{"formula": "CdGeO3", "sg": "C2/c", "case": "(001) surface, 10.5 Å film", "xc": "PBEsol+D3(BJ)", "calculated band gap [eV]": 1.37}
{"formula": "RhCo", "sg": "No. 156", "xc": "DFT-PBEsol", "elastic constant C13 [GPa]": 154.8, "elastic constant C33 [GPa]": 454.0, "elastic constant C44 [GPa]": 91.84, "largest spin moment on one atom [μB]": 1.888, "Poisson's ratio (Hill average)": 0.299}
{"formula": "half-Heusler ErAuSn", "sg": "No. 216", "xc": "hybrid DFT (HSE06)", "largest spin moment on one atom [μB]": 3.019, "density of states within about 0.2 eV of the Fermi level [states/eV per atom]": 0.032, "spin polarisation near the Fermi level [%]": 4.64}
{"formula": "In2Al3P2As3", "sg": "No. 8", "case": "point defect Hg_Al (next to 1 As and 3 P), substituted fraction x = 1/15", "xc": "hybrid DFT (HSE06)", "remark": "doubtful: it includes the strain energy of another functional's geometry", "substitution energy [eV]": 2.48}
{"formula": "Ca6AgGa5(010)", "sg": "No. 65", "case": "7.7 Å thick film", "xc": "DFT (r2SCAN)", "remark": "doubtful", "density of states within about 0.2 eV of the Fermi level [states/eV per atom]": 0.779}
{"formula": "TiNb3CN3", "sg": "No. 221", "case": "neutral point defect V_C, 32 atoms per supercell, pure elements as reference", "xc": "hybrid DFT (HSE06)", "remark": "doubtful: it includes the strain energy of another functional's geometry", "defect formation energy [eV]": -0.13}
{"formula": "HfCo6Zn5", "sg": "Cmmm", "case": "(010) surface, 6.1 Å film", "xc": "DFT-PBEsol", "net moment [μB/atom]": 0.30}
{"formula": "Ag3Cu4", "sg": "No. 146", "case": "neutral point defect V_Cu (site 2 of 2), 28-atom cell, Ag-rich growth conditions", "xc": "DFT-PBEsol", "defect formation energy [eV]": 1.11}
{"formula": "CaAl2Se4", "sg": "I422", "case": "(100) surface, 14.9 Å film", "xc": "hybrid DFT (HSE06)", "ionization energy [eV]": 6.79}
{"formula": "AgSbTe2", "sg": "No. 164", "case": "neutral point defect V_Ag (site 1 of 2), 36 atoms per supercell, pure elements as reference", "xc": "DFT (LDA)", "remark": "doubtful: it includes the strain energy of another functional's geometry", "defect formation energy [eV]": 0.39}
{"formula": "Fe8Co4SiGe3", "sg": "No. 215", "xc": "hybrid DFT (HSE06)", "net moment [μB/atom]": 1.66}
{"formula": "Ru3Co2Ni2", "sg": "No. 8", "xc": "DFT-PBEsol", "density of states within about 0.2 eV of the Fermi level [states/eV per atom]": 1.346, "spin polarisation near the Fermi level [%]": -8.25, "shear modulus (Hill average) [GPa]": 144.7, "Young's modulus (Hill average) [GPa]": 368.9, "largest spin moment on one atom [μB]": 0.954, "Poisson's ratio (Hill average)": 0.275}
{"formula": "Ti6Ir7Al16", "sg": "Fm-3m", "case": "Pd substituting for Ir (site 1 of 2), 1 in 7", "xc": "HISS", "density of states within about 0.4 eV of the Fermi level [states/eV per atom]": 0.311}
{"formula": "Zn2NBr(100)", "sg": "No. 33", "case": "12.4 Å thick film", "xc": "SOGGA", "remark": "doubtful: it includes the strain energy of another functional's geometry", "surface energy [J/m2]": 0.68}
{"formula": "Ta4VMo", "sg": "P4/mmm", "xc": "hybrid DFT (HSE06)", "remark": "doubtful: it includes the strain energy of another functional's geometry", "energy of formation [eV/atom]": -0.08}
{"formula": "Li2AcBS4(100)", "sg": "No. 121", "case": "15.8 Å thick film", "xc": "hybrid DFT (HSE06)", "electron affinity [eV]": 3.82}